Simulation summary

| crystal | method | remark | shortest adsorbate-to-substrate Si–Ni bond distance [angstrom] | shortest Si-Si bond length at the adsorbate/surface interface [angstrom] | shortest adsorbate-to-substrate H–Ni bond distance [angstrom] | longest Si–H bond in the adsorbed species [angstrom] | internal Si-Si bond length of the adsorbate [angstrom] |
|---|---|---|---|---|---|---|---|
| SiH3SiH2* on NiSi(010) (Ni/Si termination, cell with b < a < c) | rev-vdW-DF2 | an adsorbate has partly split | 2.27 | 2.28 | 1.64 | 1.68 | 2.77 |